Computed values

We ran HSE06+D3 on Rb2Te (Pnma) and found that its average volume per atom is 42 A^3/atom.